First-principles data

According to DFT-r2SCAN, La₃Mg₅ (space group Cmmm) has a B_0 of 34 GPa. According to DFT-r2SCAN, a C₁₆Nb₈PtTa₇(01-3) slab (space group P-1) has a workfunction of 3.9 eV. At the DFT-r2SCAN level, a B₂CaIr₂(101) slab (space group Fddd) shows a surface energy per unit area of 1.8 J/m². According to DFT-r2SCAN, Fe₃Si₂V (space group C2/m) has a mean atomic volume of 11 Å3/atom. At the DFT-r2SCAN level, the (131) surface of Hf3PN (space group Cmcm) shows a workfunction of 3.5 eV. According to r²SCAN+U, a CdMg₂₄Ni₃O₃₂Zn₄(001) slab (space group I4/mmm) has a surface energy per unit area of 1.0 J/m². At the DFT-r2SCAN level, Ag₄Ba₃Cd₄ (space group Immm) shows a mean atomic volume of 30 Å3/atom. According to DFT-r2SCAN, Au₆Si₃Sr₂ (space group R-3c) has a magnetization M of 0.0 Bohr magnetons per atom. At the DFT-r2SCAN level, Ca₂Pd₂Sn (space group C2/c) shows a mean atomic volume of 23 Å3/atom. According to DFT-r2SCAN, Fe₄MnSi₃ (space group Amm2) has a mean atomic volume of 12 Å3/atom. At the DFT-r2SCAN level, InNZr₃ (space group Pm-3m) shows a mean atomic volume of 18 Å3/atom. At the DFT-r2SCAN level, MnFeAl (space group P63/mmc) shows a B_0 of 136 GPa.